Computed values

diamond cubic elemental silicon(001) (space group Fd-3m, No. 227), d_slab = 9.5 Å, hydrogen termination by DFT-r2SCAN -> ionization energy 5.3 eV
Mg3ZnO4 (space group R-3m), (11-20) surface, 4.5 Å film by DFT-PBEsol -> ionization energy 4.3 eV
KAgO2(010) (space group P21/c, No. 14), 7.4 Å thick by HSE06@PBE -> ionization energy 5.3 eV
BaClBr(100) (space group P4/nmm, No. 129), 7.4 Å thick by DFT-PBEsol -> ionization energy 7.3 eV
SnPtSe4 (space group C2/m), sheet, 1 layer by DFT-PBEsol -> ionization energy 5.4 eV
β-gallium(III) nitride(110), 6.4 Å thick by PBE0@PBE -> ionization energy 7.0 eV; vs lab value: GaN (P63mc): ionisation energy 7.5 eV (p-type; sum of electron affinity and band gap)
trilithium arsenide(111) (space group Pm-3m, No. 221), 6.8 Å thick by DFT-r2SCAN -> ionization energy 3.8 eV
MgCdO2(110) (space group P4/mmm, No. 123), 11.5 Å thick by DFT-r2SCAN -> ionization energy 4.3 eV